Q: What does PET-MAD-S 1.6 (machine-learned potential) give for monoclinic Cd8SeS3Te4 (Pm)?
A: The V/N is 30.5 Å³/atom.

Task: estimate the HSE result for tetragonal LiCu2Sc3 (P4/mmm).
Answer: enthalpy of formation -0.13 eV atom⁻¹

Q: What does MS-PBEl give for tetragonal MgBa2S2Br2 (I4/mmm)?
A: The V/N is 30.3 Å³/atom.

Q: What does PBE0 give for ZrRuFeGe (F-43m)?
A: The calculated band gap E_g is 2.03 eV.

Task: estimate the WC result for orthorhombic AlHf2 (Cmcm).
Answer: enthalpy of formation -0.25 eV atom⁻¹

Task: estimate the rVV10 result for Sr3Bi2O4Te2 (R-3m).
Answer: bulk modulus B 50 GPa

Task: estimate the GGA-PBEsol result for trigonal NaKCsAs (P-3m1).
Answer: enthalpy of formation -0.36 eV atom⁻¹

Task: estimate the HSE result for tetragonal FeMn2Nb (P4/mmm) (on the lattice of NbRu2Fe).
Answer: net magnetization 1.97 μ_B/atom